compound & symmetry & case & functional & remark & result \\
\hline
Zn$_4$Ag$_5$Au$_2$ & C2/m, monoclinic & Ga at the Zn position (Ga$_{Zn}$) (next to 7 Ag, 2 Au and 3 Zn), substitution level 1/12 & hybrid DFT (HSE06) & - & N(E) within ~0.4 eV of E$_F$ 0.201 states/eV per atom \\
HfCs$_2$BrI$_5$ & I4mm, tetragonal & Te at the Br position (Te$_{Br}$), substitution level 1/4 & OFR2 & doubtful: it includes the strain energy of another functional's geometry & substitutional energy 2.83 eV \\
TiCs$_2$P$_2$ & Ibam, orthorhombic & neutral vacant Cs site (Va$_{Cs}$), 30-atom cell, chemical potentials of the pure elements & hybrid DFT (HSE06) & doubtful: it includes the strain energy of another functional's geometry & formation enthalpy 1.78 eV \\
Al$_3$InBAs$_5$ & R3m, rhombohedral & - & DFT (LDA) & - & average volume per atom 21.5 Å3/atom \\
WTa$_4$ & - & (100)-cut slab, t$_{film}$ ≈ 7 Å, surface ∥ parent {210}_cubic, outermost Ta → Nb & DFT (r2SCAN) & - & N(E) within ~0.2 eV of E$_F$ 0.927 states/eV per atom \\
Al$_3$V$_2$ & P4/m, tetragonal & (100)-oriented surface, 9.0 Å thick film & DFT (r2SCAN) & - & N(E) within ~0.2 eV of E$_F$ 0.699 states/eV per atom \\
AlCaAsO & P6$_3$mc, hexagonal & (11-20)-oriented surface, 3.9 Å thick film & hybrid DFT (HSE06) & - & E$_{vac}$ − E$_{CBM}$ 2.30 eV \\
ordered Sn$_{0.25}$Ge$_{0.125}$Si$_{0.625}$ & P3m1, trigonal & neutral Si-on-Ge antisite defect (Si$_{Ge}$) (site 2 of 2), supercell of 64 atoms & AM05 & - & theoretical HOMO-LUMO gap 0.000 eV \\
Hf2TaSe6 & - & neutral Hf-on-Ta antisite in a sheet, 36-atom cell & DFT (r2SCAN) & - & thickness between the outermost atoms 3.189 Å; average displacement of first-nearest-neighbor atoms away from the defect site 0.054 Å; maximum change in position of a host atom 0.061 Å \\
Ge$_4$C & - & (11-20)-cut slab, thickness ≈ 7 Å, indexed as {110} in the underlying cubic cell & DFT (LDA) & - & N(E) within ~0.2 eV of E$_F$ 0.370 states/eV per atom \\
TlOCl & - & I at the Cl position (I$_{Cl}$) in a sheet, substitution level 1/8 & r²SCAN+rVV10 & doubtful & ionization potential 7.45 eV \\
Mo$_3$Nb$_2$Ta & Cmmm, orthorhombic & (010)-oriented surface, 9.2 Å thick film & hybrid DFT (HSE06) & - & theoretical bandgap energy 0.00 eV \\
CrLaS$_3$ & Pnma, orthorhombic & - & hybrid DFT (HSE06) & - & average volume per atom 19.7 Å3/atom \\
Ba7PbSi4O16 & Pm & - & DFT (r2SCAN) & - & mean Ba NN distance 2.640 Å; mean Pb NN distance 2.480 Å \\
B2 AlPd & - & Mn at the Pd position (Mn$_{Pd}$), substitution level 1/16 & AM05 & doubtful: it includes the strain energy of another functional's geometry & substitutional energy 1.42 eV \\
tetragonal double perovskite WZnSr$_2$O$_6$ & - & (100)-oriented surface, 8.3 Å thick film & HSE12s & - & ionization potential 6.66 eV \\
hexagonal WC & P-6m2, hexagonal & Au at the W position (Au$_{W}$), substitution level 1/18 & PET-MAD-S 1.6 (machine-learned potential) & - & substitutional energy 5.71 eV \\
IrNb$_3$ & Pm-3n, cubic & Pb at the Ir position (Pb$_{Ir}$), substitution level 1/8 & vdW-DF3-opt2 & - & N(E) within ~0.4 eV of E$_F$ 0.853 states/eV per atom \\
IrGeSe & - & (001)-cut slab, ~14 Å thick, indexed on the ordered crystal's axes, outermost Se replaced by S & DFT (PBEsol) & - & WF 4.79 eV \\
MoTi$_7$CN$_3$ & Cm, monoclinic & neutral native Mo interstitial (Mo$_{i}$), 36-atom cell, chemical potentials of the pure elements & r²SCAN+SOC & doubtful: it includes the strain energy of another functional's geometry & formation enthalpy 4.02 eV \\
RuV$_5$Si$_2$ & P-4m2, tetragonal & Ge at the Si position (Ge$_{Si}$), substitution level 1/8 & DFT (r2SCAN) & - & N(E) within ~0.4 eV of E$_F$ 0.554 states/eV per atom \\
SnZn$_4$GeSi$_2$As$_8$ & P1, triclinic & - & DFT (r2SCAN) & - & average volume per atom 22.9 Å3/atom \\
GaPtSr & P-6m2, hexagonal & - & PET-OMAD-S (machine-learned potential) & - & ΔE$_f$ -0.79 eV/atom \\
Ti4CrN4 & I4/m & - & SevenNet-l3i5 (machine-learned potential) & - & average volume per atom 10.2 Å3/atom \\
SnIn$_2$TeO$_8$ & Cmmm, orthorhombic & Al at the Sn position (Al$_{Sn}$), substitution level 1/4 & r²SCAN+rVV10 & - & theoretical largest energy gap near the Fermi level 1.386 eV; theoretical HOMO-LUMO gap 0.038 eV \\
Y3TaO7 & P-1 & Cl substituting for O (site 1 of 7), 1 in 28 & r²SCAN+D3(BJ)-ATM & - & theoretical largest energy gap near the Fermi level 3.551 eV; theoretical HOMO-LUMO gap 0.956 eV \\
TlZnCsF$_4$ & Fmm2, orthorhombic & - & GAM & - & hole effective mass (harmonic mean over directions) 1.781 m_0 \\
Al$_2$La$_6$O & Fm-3m, cubic & neutral vacant O site (Va$_{O}$), supercell of 36 atoms & r²SCAN+D3(BJ) & - & N(E) within ~0.4 eV of E$_F$ 0.970 states/eV per atom \\
CuSr$_2$Ba$_2$ & P4/mmm, tetragonal & neutral native Cu interstitial (Cu$_{i}$), supercell of 30 atoms & r²SCAN+rVV10 & - & N(E) within ~0.4 eV of E$_F$ 1.000 states/eV per atom \\
ordered Sn$_{0.1875}$Ge$_{0.8125}$ & Cm, monoclinic & Al at the Sn position (Al$_{Sn}$) (site 3 of 3), substitution level 1/6 & DFT (r2SCAN) & - & lattice parameter a 14.20 Å; b-axis length 8.255 Å; lattice parameter c 7.146 Å; average distance from the dopant site to its 4 nearest neighbors 2.475 Å; relative change in mean atomic volume -1.417 % \\
Y3C & R-3m & (11-20) surface, 8.9 Å film & hybrid DFT (HSE06) & - & WF 2.90 eV \\
Hf2Ti5N7 & R-3m & - & DFT (PBEsol) & - & ΔE$_f$ -1.88 eV/atom \\